First-principles data

- bare (110) face of molybdenum, inhibitor layer of trimethylamine (bound by NMe3 → C3H8N* + ½ H2), 1.54 nm² of surface per supercell: RPBE//r2SCAN+rVV10 (remark: r2SCAN+rVV10 missed its lab check on layers' densities and losses; its electronic state is in doubt) reaction energy per added molecule from 0 to 0.7 per nm² -0.09 eV, reaction energy per added molecule from 0.7 to 1.3 per nm² 0.09 eV, reaction energy per added molecule from 1.3 to 2 per nm² 0.34 eV, reaction energy per added molecule from 2 to 2.6 per nm² 0.46 eV, reaction energy per added molecule from 2.6 to 3.3 per nm² 0.97 eV, reaction energy per added molecule from 3.3 to 3.9 per nm² 1.68 eV
- Cu(111) (clean surface), ordered monolayer of the phosphonic acid C6H7O3P (R-PO(OH)2 → RPO3* + H2, R = phenyl): r2SCAN+rVV10 on rev-vdW-DF2 geometries (remark: not checked against measurements; a small difference, which magnifies errors) reaction energy per additional molecule as coverage goes from 3.64 to 4.55 nm⁻² (negative if favourable) -3.6 eV